With hybrid DFT (HSE06), we obtain for β-PbTeO3 a theoretical band gap of 3.82 eV.